According to HSE06-D3(BJ)//r2SCAN+rVV10, the ligand transfer F* + Si(CH3)4 → CH3* + SiF(CH3)3, which hands CH3 to the added Ga atom (originally bonded to 6 F) on GaF$_3$(01-12) with one added GaF$_3$ unit (2.01 nm² cell) (remark: r2SCAN+rVV10 missed its lab check on barriers; a higher saddle may lie on the way; a surface atom is also pulled from its site; the barrier may be largely the molecule's release from another site; the saddle covers only part of the step; the saddle may be that of another motion) has a forward activation barrier starting from the adsorbed reactant of 1.27 eV, a transition-state energy vs. reactants at infinite separation of 0.33 eV and a reverse reaction barrier with the products still adsorbed of 2.50 eV.
At the HSE06-D3(BJ)//r2SCAN+rVV10 level, the etch step (*Ge)3GeBr + H2O(g) → (*Ge)2GeBr(OH) + *GeH (H2O breaking the Ge-Ge back bond) on Ge(111) with one Br bonded to every outermost Ge atom (1.25 nm² cell) (remark: r2SCAN+rVV10 missed its lab check on barriers) shows a forward activation barrier starting from the adsorbed reactant of 2.86 eV, a transition-state energy vs. reactants at infinite separation of 2.71 eV, an E$_a$,rev of 1.21 eV and an overall energy barrier (largest energy rise from any state to any later state) of 2.86 eV.